Calculated properties

DFT (r2SCAN) run on monoclinic La₅Pt₂O₁₂ in C2/m finished: shortest Pt–O distance = 1.99 Å, shortest La–O distance = 2.40 Å
r²SCAN+U run on NaMnGe2O6 in C2/c finished: shortest Ge–O distance = 1.73 Å, shortest Mn–O distance = 1.92 Å, shortest Na–O distance = 2.34 Å
DFT (r2SCAN) run on Sr(AsF6)F in P-1 finished: shortest As–F distance = 1.71 Å, shortest Sr–F distance = 2.42 Å
DFT (r2SCAN) run on SrRh2As2 in I4/mmm finished: shortest Rh–As distance = 2.45 Å, shortest Sr–As distance = 3.31 Å
DFT (r2SCAN) run on cubic PtIn₆Si₂O₉ in Fm3̄m finished: shortest Si–O distance = 1.64 Å, shortest In–O distance = 2.34 Å, shortest Pt–In distance = 2.60 Å
DFT (r2SCAN) run on monoclinic Ca₂LaSbO₆ in P2₁/c finished: shortest Sb–O distance = 1.98 Å, shortest Ca–O distance = 2.33 Å, shortest La–O distance = 2.33 Å
DFT (r2SCAN) run on rhombohedral Sr₆BiAl(BO₃)₆ in R3̄ finished: shortest B–O distance = 1.36 Å, shortest Al–O distance = 1.92 Å, shortest Bi–O distance = 2.36 Å, shortest Sr–O distance = 2.50 Å
DFT (r2SCAN) run on ReO3-type uranium(VI) oxide finished: shortest U–O distance = 2.07 Å
DFT (r2SCAN) run on ScSnF7 in P21 finished: shortest Sn–F distance = 1.95 Å, shortest Sc–F distance = 2.03 Å
DFT (r2SCAN) run on CuSO4·H2O in P-1 finished: shortest H–O distance = 0.98 Å, shortest S–O distance = 1.46 Å, shortest Cu–O distance = 1.94 Å
DFT (r2SCAN) run on monoclinic Ca₂Zr₃O₈ in C2/m finished: shortest Zr–O distance = 2.04 Å, shortest Ca–O distance = 2.35 Å
DFT (r2SCAN) run on orthorhombic Ba₄B₂ON₄ in Cmce finished: shortest B–N distance = 1.34 Å, shortest Ba–O distance = 2.65 Å
DFT (r2SCAN) run on cubic NpRh₃ in Pm3̄m finished: shortest Np–Rh distance = 2.84 Å
DFT (r2SCAN) run on cubic RhAsTe in P2₁3 finished: shortest Rh–As distance = 2.52 Å, shortest As–Te distance = 2.62 Å
DFT (r2SCAN) run on rhombohedral PbTa₂V₂O₁₁ in R3̄m finished: shortest V–O distance = 1.63 Å, shortest Ta–O distance = 1.90 Å, shortest Pb–O distance = 2.65 Å
r²SCAN+rVV10 run on AlSiTe in R-3m finished: Si–Si nearest-neighbor distance = 2.42 Å, shortest Al–Si distance = 2.43 Å, shortest Al–Te distance = 2.64 Å
DFT (r2SCAN) run on spinel mercury indium sulfide finished: shortest Hg–S distance = 2.56 Å, shortest In–S distance = 2.63 Å
DFT (r2SCAN) run on tetragonal PrBi₂O₄I in P4/mmm finished: shortest Bi–O distance = 2.26 Å, shortest Pr–O distance = 2.49 Å, shortest Bi–I distance = 3.67 Å
r²SCAN+U run on SrFeF6 in R-3m finished: shortest Fe–F distance = 1.85 Å, shortest Sr–F distance = 2.68 Å
r²SCAN+U run on BaVO3 in P1 finished: shortest V–O distance = 1.78 Å, shortest Ba–O distance = 2.77 Å
DFT (r2SCAN) run on hexagonal potassium strontium carbonate fluoride (KSr(CO₃)F) in P6̄m2 finished: shortest C–O distance = 1.29 Å, shortest Sr–F distance = 2.36 Å, shortest K–O distance = 2.93 Å
DFT (r2SCAN) run on orthorhombic Ag₂FeGeSe₄ in Pmn2₁ finished: shortest Ge–Se distance = 2.38 Å, shortest Fe–Se distance = 2.40 Å, shortest Ag–Se distance = 2.61 Å
DFT (r2SCAN) run on monoclinic Cu₂ZnSiTeS₃ in Cm finished: shortest Si–S distance = 2.16 Å, shortest Cu–S distance = 2.30 Å, shortest Zn–S distance = 2.35 Å, shortest Si–Te distance = 2.49 Å
DFT (r2SCAN) run on Tm2S3 in R-3c finished: shortest Tm–S distance = 2.66 Å